First-principles data

[BEEF-vdW on rescaled rev-vdW-DF2 geometries] Sc in place of one Cu atom 1.0 Å below the Al-terminated θ-CuAl2(001) surface, Sc relaxes off the site (remark: the same calculation in rev-vdW-DF2 missed its lab check on pure metals; a whole plane shifted sideways, so it may depend on the slab's size; reference state: in this small cell a structure with slid planes lies lower): segregation energy ΔE_seg referenced to a like site 3.5 Å beneath the surface (negative values favour this site) = -0.99 eV
[RPBE on r²SCAN geometries] Pt [Fm-3m], Ni on Pt's site at the intrinsic stacking fault on (111) (remark: not checked against measurements): segregation energy at the site closest to the fault plane (negative = bound) = 0.049 eV, minimum segregation energy among sites near the fault, negative if attractive = -0.012 eV
[BEEF-vdW on rescaled rev-vdW-DF2 geometries] Zr in place of one Si atom 1.4 Å below the Si-terminated MnP-type RhSi(011) surface, axes b < a < c (remark: the same calculation in rev-vdW-DF2 missed its lab check on pure metals; a whole plane shifted sideways, so it may depend on the slab's size; reference state: a whole plane shifted sideways, so it may depend on the slab's size): segregation energy ΔE_seg referenced to a like site 4.2 Å beneath the surface (negative values favour this site) = -0.17 eV
[HSE06 on r²SCAN geometries (VASP)] AlP [F-43m], interstitial Li at the intrinsic stacking fault on (111), charge +1 (remark: not checked against measurements; uncertain by about 0.005 eV from the potential step across the fault): minimum segregation energy over sites in the planar fault, for the side of the polar fault on which the defect has the lower energy, negative if bound to the fault = 0.096 eV, dopant segregation energy at the most favorable site near the fault, taken from the side of the polar fault with the lower dopant energy, negative values meaning segregation is favored = 0.000 eV
[BEEF-vdW on rescaled rev-vdW-DF2 geometries] Al-terminated NiAl(100) slab with one Nb atom substituted for Al in its uppermost atomic plane (remark: the same calculation in rev-vdW-DF2 missed its lab check on pure metals): segregation energy ΔE_seg referenced to a like site 5.7 Å beneath the surface (negative values favour this site) = -0.49 eV
[rev-vdW-DF2] Ir in place of one Si atom 0.6 Å below the Ni-terminated δ-Ni2Si(100) surface, axes b < a < c (remark: this method missed its lab check on pure metals): segregation energy ΔE_seg referenced to a like site 3.5 Å beneath the surface (negative values favour this site) = -0.36 eV
[BEEF-vdW on rescaled rev-vdW-DF2 geometries] Ta in place of one N atom in the top plane of the N-terminated ε-TaN(10-11) surface, Ta relaxes off the site (remark: the same calculation in rev-vdW-DF2 missed its lab check on pure metals; reference state: metastable, as a structure with a displaced host atom lies over 1 eV lower): segregation energy ΔE_seg referenced to a like site 4.8 Å beneath the surface (negative values favour this site) = -6.08 eV
[RPBE on rescaled rev-vdW-DF2 geometries] one zirconium atom incorporated on the cobalt sublattice of CoSi at 3.0 Å below the Co/Si-terminated (100) face (remark: the same calculation in rev-vdW-DF2 missed its lab check on pure metals): segregation energy ΔE_seg referenced to a like site 4.3 Å beneath the surface (negative values favour this site) = -1.11 eV
[r²SCAN (VASP)] SiC (carborundum) [#186], H occupying an interstitial site at a (3,1)-type single Shockley fault lying in the (0001) plane, 4H polytype, Zhdanov numbers counted towards the Si face, charge +1 (remark: not checked against measurements; a relaxation didn't converge; uncertain by about 0.005 eV from the potential step across the fault): segregation energy E_fault − E_far for the lowest site near the polar fault's middle, with E_far taken on the side where the guest's energy is lower = 0.004 eV
[r2SCAN] ZnS (zinc(II) sulfide) [#216], substitutional In on the Zn site at the (111) intrinsic stacking fault, charge +1 (remark: not checked against measurements): dopant segregation energy at the site closest to the fault plane, taken from the side of the polar fault with the lower dopant energy, negative values meaning segregation is favored = -0.013 eV
[HSE06 on r²SCAN geometries (VASP)] Si [P63/mmc], N on Si's site at the I3 (T2) stacking fault on (0001), charge +1 (remark: not checked against measurements): segregation energy at the site closest to the fault plane (negative = bound) = -0.026 eV, ΔE_seg at the r2SCAN-preferred site near the fault (not the lowest-energy site in the present method), negative if bound = -0.020 eV
[PBEsol on r²SCAN geometries] Re (rhenium) [#194], Bi substituting for Re at the I2 intrinsic stacking fault on (0001) (remark: not checked against measurements; the reference site may not be converged): segregation energy at the site closest to the fault plane (negative = bound) = -0.139 eV
[rev-vdW-DF2] N in place of one Sc atom in the top plane of the Sc-terminated ScSi(010) surface, axes c < a < b, N relaxes off the site (remark: this method missed its lab check on pure metals; metastable, as the impurity lies lower away from the site; reference state: run without spin, though it may be magnetic; reference state: metastable, as the impurity lies lower away from the site): segregation energy ΔE_seg referenced to a like site 4.8 Å beneath the surface (negative values favour this site) = -1.42 eV
[PBEsol on r²SCAN geometries] Nb (columbium) [#229], Cr_Nb at the unstable stacking fault along the 1/2[1-11] slip path on (110) (remark: not checked against measurements; this method finds another magnetic state): segregation energy at the site closest to the fault plane (negative = bound) = 0.030 eV, minimum segregation energy among sites near the fault, negative if attractive = -0.028 eV
[r²SCAN (VASP)] BP (boron monophosphide) [#216], substitutional C solute on the P site at a coherent (111) twin boundary, a rotation twin, charge -1 (remark: not checked against measurements; uncertain by about 0.005 eV from the potential step across the fault): dopant segregation energy at the site closest to the fault plane, taken from the side of the polar fault with the lower dopant energy, negative values meaning segregation is favored = 0.080 eV, dopant segregation energy at the most favorable site near the fault, taken from the side of the polar fault with the lower dopant energy, negative values meaning segregation is favored = 0.007 eV
[RPBE on rescaled rev-vdW-DF2 geometries] substitutional Mg at a top-layer Si site of the Si/Ti-terminated Ti5Si3(0001) surface, Mg relaxes off the site (remark: the same calculation in rev-vdW-DF2 missed its lab check on pure metals; not fully relaxed; reference state: run without spin, though it may be magnetic): segregation energy ΔE_seg referenced to a like site 5.1 Å beneath the surface (negative values favour this site) = -1.43 eV